Calculated properties

Within B3LYP-D4/C-PCM, the first intermediate in the aqueous cleavage of the Ge-N bond of Ge(OH)3-NHGe(OH)3 (a cluster model of the oxidised surface of a nitride of Ge) by water (3 further explicit waters, in pure water, associative path; at this point: adduct) is found to have a Ge-N distance (bond to the leaving group) of 2.006 Å.
the intermediate in the aqueous cleavage of the Ge-N bond of Ge(OH)3-NHGe(OH)3 (a cluster model of the oxidised surface of a nitride of Ge) by HF with H3O⁺ (3 further explicit waters, etchant at 1 mol/L, its parts already together, associative path; at this point: adduct) was studied in B3LYP-D4/C-PCM, where its Ge-N distance (bond to the leaving group) equals 2.051 Å, its Ge-F distance (new bond) equals 1.840 Å and its angle between the new bond and the bond to the leaving group equals 178 degrees.
gaseous Ge(hmds) (name: (bis(trimethylsilyl)amido)germanium) was studied in ωB97X-D3(BJ), where its Ge-N distance equals 1.835 Å.
the second transition state in the aqueous cleavage of the Ge-N bond of Ge(OH)3-NH2 (a cluster model of the oxidised surface of a nitride of Ge) by HF2⁻ (3 further explicit waters, etchant at 1 mol/L, associative path; at this point: Ge-F forms) was studied in B3LYP-D4/C-PCM, where its Ge-N distance (bond to the leaving group) equals 2.055 Å, its magnitude of the imaginary frequency equals 130 cm-1, its Ge-F distance (forming bond) equals 2.488 Å and its angle between the forming bond and the bond to the leaving group equals 89 degrees.